First-principles data

Si(110):H with one H on every top-layer Si atom, after uptake of 4.8 HCl per nm², removal of one surface atom as SiCl4(g), cell area 1.25 nm² / HSE06//r2SCAN+rVV10 (remark: not checked against measurements; a rebuilt layer, which a real surface needn't reach; an upper bound) / energy of removal at the most favourable site found, using surface ligands where any are needed 1.68 eV